[HSE06] Sc4Sn3O12 (P-1): formation energy per atom = -2.73 eV atom⁻¹
[r²SCAN+rVV10] Mg3ZnTe4 (magnesium zinc telluride) (P3m1, no. 156): formation energy per atom = -0.82 eV atom⁻¹
[r²SCAN+rVV10] LiGe10MoTe8Se4 (P3m1): formation energy per atom = -0.15 eV atom⁻¹
[r²SCAN+rVV10] BaTa2Se4 (barium tantalum selenide) (Pbcn, no. 60): formation energy per atom = -1.29 eV atom⁻¹
[r²SCAN+rVV10] 1T-SiTe2 (P-3m1): formation energy per atom = 0.04 eV atom⁻¹
[r2SCAN] rh-indium oxide: formation energy per atom = -1.83 eV atom⁻¹; vs experimental value: formation enthalpy = -925.92 kJ/mol (α, 298 K)
[PBEsol] double perovskite strontium aluminum tantalate: formation energy per atom = -3.17 eV atom⁻¹
[r2SCAN] potassium trimolybdate (C2/c, no. 15): formation energy per atom = -2.21 eV atom⁻¹